r2SCAN+rVV10 predicts that AmScSb (P4/nmm) has a V_zz at the Sc nucleus of 0.46 ×10²¹ V/m², a η of the EFG at Sc of 0.00, an absolute value of the nuclear quadrupole coupling constant of scandium of 2.46 MHz, a highest Sc NQR frequency of 0.527 MHz, a V_zz at the Sb nucleus of 2.20 ×10²¹ V/m² and a η of the EFG at Sb of 0.00.

r2SCAN+rVV10 predicts that C18H18O2S2 (P21/c) has a V_zz at the O nucleus of -14.7 ×10²¹ V/m², a η of the EFG at O of 0.03, an absolute value of the nuclear quadrupole coupling constant of oxygen of 9.07 MHz, a highest O NQR frequency of 2.72 MHz, a V_zz at the S nucleus of -17.8 ×10²¹ V/m² and a η of the EFG at S of 0.98.

r2SCAN+rVV10 gives LiInHfCl6 (P-31c) a V_zz at the Cl nucleus of 6.29 ×10²¹ V/m², a η of the EFG at Cl of 0.38, an absolute value of the nuclear quadrupole coupling constant of chlorine of 12.4 MHz and a highest Cl NQR frequency of 6.36 MHz.

r2SCAN+rVV10 predicts that CsYGeS3 (P21/m) has a V_zz at the Cs nucleus of -8.88 ×10²¹ V/m², a η of the EFG at Cs of 0.64, an absolute value of the nuclear quadrupole coupling constant of cesium of 0.736 MHz, a highest Cs NQR frequency of 0.151 MHz, a V_zz at the Y nucleus of 1.81 ×10²¹ V/m² and a η of the EFG at Y of 0.53.

r2SCAN+rVV10 predicts that C17H12ClNO (P-1) has a V_zz at the O nucleus of -15.1 ×10²¹ V/m², a η of the EFG at O of 0.32, an absolute value of the nuclear quadrupole coupling constant of oxygen of 9.34 MHz, a highest O NQR frequency of 2.75 MHz, a V_zz at the N nucleus of -6.86 ×10²¹ V/m² and a η of the EFG at N of 0.42.

r²SCAN predicts that CaPd4Bi (F-43m) has a V_zz at the Ca nucleus of 0.00 ×10²¹ V/m², a V_zz at the Pd nucleus of -7.78 ×10²¹ V/m², a η of the EFG at Pd of 0.00, an absolute value of the nuclear quadrupole coupling constant of palladium of 124 MHz, a highest Pd NQR frequency of 37.2 MHz and a V_zz at the Bi nucleus of 0.00 ×10²¹ V/m².

r2SCAN+rVV10 predicts that C4H4O4Pb (P21/c) has a V_zz at the Pb nucleus of 13.9 ×10²¹ V/m² and a η of the EFG at Pb of 0.30.

r²SCAN gives La2Co2Al (C2/c) a V_zz at the La nucleus of -12.4 ×10²¹ V/m², a η of the EFG at La of 0.89, an absolute value of the nuclear quadrupole coupling constant of lanthanum of 61.9 MHz, a highest La NQR frequency of 12.1 MHz, a V_zz at the Co nucleus of 0.79 ×10²¹ V/m² and a η of the EFG at Co of 0.74.

r2SCAN+rVV10 predicts that C8H8N2Br2 (C2/m) has a V_zz at the N nucleus of -8.07 ×10²¹ V/m², a η of the EFG at N of 0.08, an absolute value of the nuclear quadrupole coupling constant of nitrogen of 3.99 MHz, a highest N NQR frequency of 3.07 MHz, a V_zz at the Br nucleus of 78.7 ×10²¹ V/m² and a η of the EFG at Br of 0.04.

r²SCAN predicts that CaMg(AsO4)F (C2/c) has a V_zz at the F nucleus of -3.59 ×10²¹ V/m² and a η of the EFG at F of 0.60.

r2SCAN+rVV10 predicts that Tl6SeSF2 (P1) has a V_zz at the Se nucleus of -7.94 ×10²¹ V/m², a η of the EFG at Se of 0.04, a V_zz at the S nucleus of 1.80 ×10²¹ V/m², a η of the EFG at S of 0.67, an absolute value of the nuclear quadrupole coupling constant of sulfur of 3.02 MHz and a highest S NQR frequency of 1.62 MHz.

r2SCAN+rVV10 gives BaLa2S4 (Pnma) a V_zz at the Ba nucleus of 4.03 ×10²¹ V/m², a η of the EFG at Ba of 0.81, an absolute value of the nuclear quadrupole coupling constant of barium of 23.0 MHz and a highest Ba NQR frequency of 12.7 MHz.

r2SCAN+rVV10 predicts that Rb3KCu2Sb2 (Pm) has a V_zz at the K nucleus of 0.38 ×10²¹ V/m², a η of the EFG at K of 0.29, an absolute value of the nuclear quadrupole coupling constant of potassium of 0.553 MHz, a highest K NQR frequency of 0.281 MHz, a V_zz at the Cu nucleus of -8.37 ×10²¹ V/m² and a η of the EFG at Cu of 0.10.

r²SCAN gives EuZnB5O10 (P21/c) a V_zz at the Zn nucleus of 5.02 ×10²¹ V/m², a η of the EFG at Zn of 0.41, an absolute value of the nuclear quadrupole coupling constant of zinc of 14.8 MHz and a highest Zn NQR frequency of 4.31 MHz.

r²SCAN gives CoRuSb4 (P2/m) a V_zz at the Ru nucleus of 15.0 ×10²¹ V/m², a η of the EFG at Ru of 0.80, an absolute value of the nuclear quadrupole coupling constant of ruthenium of 167 MHz, a highest Ru NQR frequency of 45.7 MHz, a V_zz at the Co nucleus of -1.29 ×10²¹ V/m² and a η of the EFG at Co of 0.41.

r²SCAN gives HfPTe (Immm) a V_zz at the Te nucleus of 10.6 ×10²¹ V/m² and a η of the EFG at Te of 0.12.

r²SCAN predicts that MgGa2Ge2 (P-3m1) has a V_zz at the Mg nucleus of 0.17 ×10²¹ V/m², a η of the EFG at Mg of 0.00, an absolute value of the nuclear quadrupole coupling constant of magnesium of 0.828 MHz, a highest Mg NQR frequency of 0.248 MHz, a V_zz at the Ga nucleus of 3.67 ×10²¹ V/m² and a η of the EFG at Ga of 0.00.

r²SCAN predicts that LiSrAlF6 (lithium strontium hexafluoroaluminate) (P-31c) has a V_zz at the F nucleus of 5.76 ×10²¹ V/m² and a η of the EFG at F of 0.27.

r²SCAN predicts that SrCaLa2Ni (P4/mmm) has a V_zz at the Sr nucleus of -0.59 ×10²¹ V/m², a η of the EFG at Sr of 0.00, an absolute value of the nuclear quadrupole coupling constant of strontium of 4.34 MHz, a highest Sr NQR frequency of 0.723 MHz, a V_zz at the Ca nucleus of -5.59 ×10²¹ V/m² and a η of the EFG at Ca of 0.00.

r²SCAN gives SrRhPb (C2/m) a V_zz at the Sr nucleus of -5.29 ×10²¹ V/m², a η of the EFG at Sr of 0.17, an absolute value of the nuclear quadrupole coupling constant of strontium of 39.0 MHz, a highest Sr NQR frequency of 6.48 MHz, a V_zz at the Rh nucleus of 6.08 ×10²¹ V/m² and a η of the EFG at Rh of 0.11.

r²SCAN predicts that AlSnP14 (Pnma) has a V_zz at the Al nucleus of 0.88 ×10²¹ V/m², a η of the EFG at Al of 0.95, an absolute value of the nuclear quadrupole coupling constant of aluminum of 3.10 MHz, a highest Al NQR frequency of 0.828 MHz, a V_zz at the Sn nucleus of -17.4 ×10²¹ V/m² and a η of the EFG at Sn of 0.25.

r²SCAN gives Ni4CuSi (C2/m) a V_zz at the Cu nucleus of 0.46 ×10²¹ V/m², a η of the EFG at Cu of 0.58, an absolute value of the nuclear quadrupole coupling constant of copper of 2.46 MHz, a highest Cu NQR frequency of 1.29 MHz, a V_zz at the Si nucleus of -2.30 ×10²¹ V/m² and a η of the EFG at Si of 0.70.

r²SCAN gives Sc4Au3Zn (R-3m) a V_zz at the Zn nucleus of -1.12 ×10²¹ V/m², a η of the EFG at Zn of 0.00, an absolute value of the nuclear quadrupole coupling constant of zinc of 3.32 MHz and a highest Zn NQR frequency of 0.995 MHz.

r²SCAN gives Ba2Zn2P2O (C2/m) a V_zz at the Ba nucleus of -3.63 ×10²¹ V/m², a η of the EFG at Ba of 0.32, an absolute value of the nuclear quadrupole coupling constant of barium of 20.7 MHz, a highest Ba NQR frequency of 10.5 MHz, a V_zz at the Zn nucleus of -3.46 ×10²¹ V/m² and a η of the EFG at Zn of 0.67.

r²SCAN gives Pd2In (Pnma) a V_zz at the In nucleus of 6.62 ×10²¹ V/m², a η of the EFG at In of 0.38, an absolute value of the nuclear quadrupole coupling constant of indium of 124 MHz and a highest In NQR frequency of 20.4 MHz.

r2SCAN+U+rVV10 gives AgVI3 (R-3) a V_zz at the I nucleus of -15.7 ×10²¹ V/m², a η of the EFG at I of 0.56, an absolute value of the nuclear quadrupole coupling constant of iodine of 260 MHz and a highest I NQR frequency of 74.0 MHz.

r²SCAN predicts that MnPdSi (Pnma) has a V_zz at the Mn nucleus of -0.98 ×10²¹ V/m², a η of the EFG at Mn of 0.24, an absolute value of the nuclear quadrupole coupling constant of manganese of 7.82 MHz, a highest Mn NQR frequency of 2.32 MHz, a V_zz at the Pd nucleus of -1.41 ×10²¹ V/m² and a η of the EFG at Pd of 0.41.

r²SCAN gives Ca2Ir3AgGe4 (P-4m2) a V_zz at the Ca nucleus of 1.36 ×10²¹ V/m², a η of the EFG at Ca of 0.49, an absolute value of the nuclear quadrupole coupling constant of calcium of 1.35 MHz, a highest Ca NQR frequency of 0.281 MHz, a V_zz at the Ag nucleus of 9.30 ×10²¹ V/m² and a η of the EFG at Ag of 0.00.

r2SCAN+rVV10 predicts that CsNaZnTe2 (C2/c) has a V_zz at the Te nucleus of -18.8 ×10²¹ V/m² and a η of the EFG at Te of 0.60.

r²SCAN predicts that CsPt(HF2)F4 (C2) has a V_zz at the Cs nucleus of -2.69 ×10²¹ V/m², a η of the EFG at Cs of 0.96, an absolute value of the nuclear quadrupole coupling constant of cesium of 0.223 MHz, a highest Cs NQR frequency of 0.043 MHz, a V_zz at the H nucleus of 0.79 ×10²¹ V/m² and a η of the EFG at H of 0.11.

r2SCAN+U+rVV10 gives Cu2PtF6 (C2/c) a V_zz at the Cu nucleus of -15.5 ×10²¹ V/m², a η of the EFG at Cu of 0.12, an absolute value of the nuclear quadrupole coupling constant of copper of 82.2 MHz and a highest Cu NQR frequency of 41.2 MHz.

r2SCAN+rVV10 gives TlAgS3 (Pnma) a V_zz at the Tl nucleus of 3.08 ×10²¹ V/m², a η of the EFG at Tl of 0.94, a V_zz at the Ag nucleus of -20.2 ×10²¹ V/m² and a η of the EFG at Ag of 0.52.